Ba5Sb2OSe (P4/mmm) by r²SCAN+rVV10 -> linear pressure coefficient of E_g -45.3 meV/GPa, computed derivative of the band gap with respect to ln V 1.73 eV, computed dE_g^dir/d ln V 1.73 eV, bulk modulus (K) 38.3 GPa
HgC4N2H4Cl2 (Imma) by r²SCAN+rVV10 -> linear pressure coefficient of E_g -177 meV/GPa, computed derivative of the band gap with respect to ln V 3.13 eV, computed dE_g^dir/d ln V 2.87 eV, bulk modulus (K) 17.7 GPa
AuBaS6 (P-1) by r²SCAN+rVV10 -> linear pressure coefficient of E_g -45.3 meV/GPa, computed derivative of the band gap with respect to ln V 1.10 eV, computed dE_g^dir/d ln V 0.43 eV, slope of ln(magnetic moment) vs. ln(volume) 0.82, bulk modulus (K) 24.3 GPa
SrCuSe2O6 (C2/c) by r²SCAN -> linear pressure coefficient of E_g 2.4 meV/GPa, computed derivative of the band gap with respect to ln V -0.11 eV, computed dE_g^dir/d ln V -0.10 eV, slope of ln(magnetic moment) vs. ln(volume) -0.04, bulk modulus (K) 45.3 GPa
Ga2Zn2O5 (R3m) by r²SCAN -> linear pressure coefficient of E_g 22.0 meV/GPa, computed derivative of the band gap with respect to ln V -4.06 eV, computed dE_g^dir/d ln V -4.06 eV, bulk modulus (K) 184 GPa
In2Ca3As4 (Pnnm) by r²SCAN+rVV10 -> linear pressure coefficient of E_g 23.5 meV/GPa, computed derivative of the band gap with respect to ln V -1.17 eV, computed dE_g^dir/d ln V -1.17 eV, bulk modulus (K) 49.6 GPa
NbBa3P3O (Pnma) by r²SCAN+rVV10 -> linear pressure coefficient of E_g -0.3 meV/GPa, computed derivative of the band gap with respect to ln V 0.01 eV, bulk modulus (K) 45.0 GPa
CdCs4Sb2Cl12 (R-3m) by r²SCAN+rVV10 -> linear pressure coefficient of E_g -115 meV/GPa, computed derivative of the band gap with respect to ln V 2.13 eV, bulk modulus (K) 18.5 GPa
AlP3O9 (Cc) by r²SCAN -> linear pressure coefficient of E_g 49.9 meV/GPa, computed derivative of the band gap with respect to ln V -3.70 eV, bulk modulus (K) 74.2 GPa
AlCuTeSe (I212121) by r²SCAN -> linear pressure coefficient of E_g 30.7 meV/GPa, computed derivative of the band gap with respect to ln V -1.91 eV, computed dE_g^dir/d ln V -1.91 eV, bulk modulus (K) 62.1 GPa
Cs2Zn(SO4)2·6H2O (P21/c) by r²SCAN -> linear pressure coefficient of E_g 172 meV/GPa, computed derivative of the band gap with respect to ln V -4.64 eV, computed dE_g^dir/d ln V -4.69 eV, bulk modulus (K) 27.0 GPa
FeAlB2O6 (R-3) by r²SCAN+U -> linear pressure coefficient of E_g 14.2 meV/GPa, computed derivative of the band gap with respect to ln V -2.90 eV, computed dE_g^dir/d ln V -2.85 eV, slope of ln(magnetic moment) vs. ln(volume) 0.02, bulk modulus (K) 205 GPa